DFT results

Compound  Space group  Case  Functional  Remark  Result  experiment
CGe<sub>2</sub>Si<sub>5</sub>  Pmm2, orthorhombic  -  DFT-PBEsol  -  average volume per atom 18 Å3/atom  -
HfTaSnTe<sub>6</sub>  P3m1, trigonal  ε_[1-100] = +3%, uniaxial  r2SCAN+D3(BJ)  -  avg. transverse strain ε<sub>T</sub> -0.770 %  -
HfZr<sub>2</sub>S<sub>3</sub>Te<sub>3</sub>  Cm, monoclinic  under biaxial strain of +2.4% in the (001) plane, other dimensions fixed  rev-vdW-DF2  -  average DOS within approximately ±0.2 eV of the Fermi level 0.178 states/eV per atom; energy difference ΔE with respect to the unstrained lattice 9.529 meV per atom; mean in-plane stress σ<sub>∥</sub> (positive = tensile) 2.395 GPa  -
BaOsGeO<sub>6</sub>  P312, trigonal  -  hybrid DFT (HSE06)  -  calculated energy band gap 1.4 eV  -
Pd<sub>4</sub>Ag<sub>2</sub>Au  Immm, orthorhombic  -  SevenNet-0 (machine-learned potential)  -  average volume per atom 17 Å3/atom  -
Pd<sub>2</sub>Al  I4/mcm, tetragonal  -  mBEEF  -  average DOS within approximately ±0.2 eV of the Fermi level 0.341 states/eV per atom  -
Zr<sub>4</sub>Ti<sub>4</sub>CuAg<sub>3</sub>  Cm, monoclinic  +1.5% biaxial strain parallel to (010)  DFT-PBEsol  -  average DOS within approximately ±0.4 eV of the Fermi level 0.877 states/eV per atom; energy difference ΔE with respect to the unstrained lattice 3.462 meV per atom; mean in-plane stress σ<sub>∥</sub> (positive = tensile) 2.074 GPa  -
hexagonal zinc telluride  P6<sub>3</sub>mc, hexagonal  -  DFT-PBEsol  -  harmonic mean of the directional hole effective masses 0.225 m0  ZnTe (zincblende, F-43m): hole mass 0.65 m_e (300 K)
C<sub>18</sub>H<sub>10</sub>Cl<sub>2</sub>O<sub>2</sub>S<sub>2</sub>  P-1, triclinic  ε_[100] = -1.2%, uniaxial  LAK  doubtful  harmonic mean of the directional hole effective masses 7.755 m0  -
Zn<sub>2</sub>Fe<sub>3</sub>Ge  R-3m, rhombohedral  at the lattice parameters of Mg<sub>2</sub>Fe<sub>3</sub>Ge  DFT (r2SCAN)  -  average DOS within approximately ±0.2 eV of the Fermi level 0.753 states/eV per atom; spin polarization near the Fermi level -38.58 %; largest atomic spin magnetic moment 2.574 μB  -
magnesium hexafluorogermanate  P-31c, trigonal  -  DFT-PBEsol  doubtful  harmonic mean of the directional hole effective masses 7.877 m0  -
In4Ga3AlAs8  P-4m2  -  PET-OMat-S (machine-learned potential)  -  average volume per atom 27 Å3/atom  -